First-principles data

WC gives a neutral native gallium interstitial in ordered Al0.5Ga0.5F3 (space group R-3) (32-atom cell, from the pure elements) (remark: doubtful: it includes the strain energy of another functional's geometry) a formation energy of 3.9 eV.
PBEsol gives a neutral phosphorus vacancy defect in zinc-blende GaP (32-atom cell, Ga-rich) a formation energy of 2.8 eV.
PBEsol gives a neutral scandium vacancy defect in ordered Sc0.5In0.5N (space group R-3m) (28-atom cell, from the pure elements) a formation energy of 9.0 eV.
SevenNet-l3i5 (machine-learned potential) predicts that a neutral arsenic antisite on the phosphorus site (next to 3 Al and 1 Ga) in AlGa2PAs2 (space group Pm) (24-atom cell, from the pure elements) has a formation energy of 0.3 eV.
PBEsol predicts that a neutral Ge-on-Si antisite in GeSiS2Se2 (space group C2) (30-atom cell, from the pure elements) (remark: doubtful: it includes the strain energy of another functional's geometry) has a formation energy of 1.0 eV.
MACE-MPA-0+D3(BJ) (machine-learned potential) predicts that a neutral aluminum vacancy defect (site 2 of 3) in ordered Ga0.5Al1.5O3 (space group R3) (40-atom cell, from the pure elements) has a formation energy of 12.4 eV.
r²SCAN predicts that a neutral niobium antisite on the zirconium site in NbZrC2 (space group R-3m) (28-atom cell, from the pure elements) has a formation energy of 0.9 eV.
PBEsol predicts that a neutral hydrogen interstitial in MnSe (space group R-3m) (28-atom cell, Se-rich) has a formation energy of 1.2 eV.
PBEsol predicts that a neutral native oxygen interstitial in InBiO3 (space group R32) (30-atom cell, from the pure elements) (remark: doubtful) has a formation energy of 0.8 eV.
r²SCAN gives a neutral selenium vacancy defect (site 3 of 3) in MoWSSe3 (space group P3m1) (24-atom cell, from the pure elements) (remark: doubtful: it includes the strain energy of another functional's geometry) a formation energy of 3.1 eV.
SevenNet-0+D3(BJ) (machine-learned potential) gives a neutral selenium antisite on the sulfur site (site 3 of 4) in Zn4MgS4Se (space group Cm) (30-atom cell, from the pure elements) a formation energy of 0.4 eV.
LAK gives a neutral tungsten vacancy defect in ordered W0.5Mo0.5Te2 (space group P-6m2) (24-atom cell, from the pure elements) (remark: doubtful: it includes the strain energy of another functional's geometry) a formation energy of 2.4 eV.
PBEsol predicts that a neutral Ge vacancy (site 4 of 4) in Ge4Si3C (space group R3m) (32-atom cell, from the pure elements) has a formation energy of 1.6 eV.
MACE-MPA-0 (machine-learned potential) gives a neutral O vacancy (site 1 of 4) in SrPbTi2O6 (space group Pmm2) (30-atom cell, from the pure elements) a formation energy of 5.2 eV.
revPBE gives a neutral Li interstitial in In2GaAlO6 (space group R3) (40-atom cell, from the pure elements) (remark: doubtful: it includes the strain energy of another functional's geometry) a formation energy of 0.7 eV.
MACE-MPA-0 (machine-learned potential) predicts that a neutral hafnium vacancy defect (next to 4 C and 2 N) in Hf4C3N (space group Pm-3m) (32-atom cell, from the pure elements) has a formation energy of 6.4 eV.
LDA predicts that a neutral tantalum vacancy defect (site 2 of 2) in ordered Ta0.75Nb0.25C (space group P-6m2) (32-atom cell, from the pure elements) (remark: doubtful: it includes the strain energy of another functional's geometry) has a formation energy of 4.9 eV.
r²SCAN+rVV10 gives a neutral Hf-on-Sn antisite in Hf2CSn MAX phase (space group P63/mmc) (32-atom cell, from the pure elements) (remark: doubtful: it includes the strain energy of another functional's geometry) a formation energy of 1.7 eV.
PBE predicts that a neutral germanium vacancy defect (site 1 of 3) in Sn5SiGe6 (space group P31m) (36-atom cell, from the pure elements) has a formation energy of 1.6 eV.
PET-OMat-S (machine-learned potential) predicts that a neutral nitrogen vacancy defect (site 2 of 8) in ordered Si1.5Ge1.5N4 (space group Pm) (28-atom cell, from the pure elements) has a formation energy of 3.7 eV.
MACE-MPA-0 (machine-learned potential) gives a neutral nitrogen vacancy defect in anti-NiAs-type NbN (36-atom cell, N-rich) a formation energy of 1.9 eV.
PBE predicts that a neutral In-on-Al antisite (site 1 of 2) in Al3In (space group I4/mmm) (36-atom cell, In-rich) has a formation energy of 0.4 eV.
WC predicts that a neutral hydrogen interstitial in Cu4KS3 (space group P4/mmm) (32-atom cell, from the pure elements) (remark: doubtful: it includes the strain energy of another functional's geometry) has a formation energy of 0.4 eV.
PBEsol predicts that a neutral Si vacancy in Ge5Si (space group P3m1) (24-atom cell, Ge-rich) (remark: doubtful) has a formation energy of 2.1 eV.
MACE-MPA-0 (machine-learned potential) predicts that a neutral niobium vacancy defect in TaNb2ZrSi8 (space group C222) (36-atom cell, from the pure elements) has a formation energy of 3.7 eV.
PW91 predicts that a neutral gallium vacancy defect in chalcopyrite GaCuSe2 (space group I-42d) (32-atom cell, from the pure elements) (remark: doubtful: it includes the strain energy of another functional's geometry) has a formation energy of 2.0 eV.
SevenNet-l3i5 (machine-learned potential) predicts that a neutral native silicon interstitial in ordered Ge0.125Si0.875 (space group P-43m) (32-atom cell, Si-rich) has a formation energy of 3.4 eV.
rSCAN predicts that a neutral cobalt vacancy defect in NiCo3Si8 (space group Pm-3m) (24-atom cell, from the pure elements) (remark: doubtful: it includes the strain energy of another functional's geometry) has a formation energy of 3.0 eV.
SCAN predicts that a neutral silicon vacancy defect (site 3 of 9) in ordered Ge0.1Si0.9 (space group P1) (30-atom cell, Ge-rich) (remark: doubtful: it includes the strain energy of another functional's geometry) has a formation energy of 3.3 eV.
PBE gives a neutral N vacancy (next to 6 In) in YAl2In2N5 (space group R3m) (40-atom cell, from the pure elements) (remark: doubtful: it includes the strain energy of another functional's geometry) a formation energy of 1.6 eV.
PBE+D3(BJ) gives a neutral magnesium antisite on the lithium site in Mg7Li (space group P-6m2) (under +0.5% of biaxial strain in the (0001) plane, 48-atom cell, Li-rich) (remark: doubtful: it includes the strain energy of another functional's geometry) a formation energy of 0.1 eV.
PBEsol predicts that a neutral cesium vacancy defect in InAgCs2Cl6 double perovskite (space group Fm-3m) (30-atom cell, from the pure elements) has a formation energy of 4.8 eV.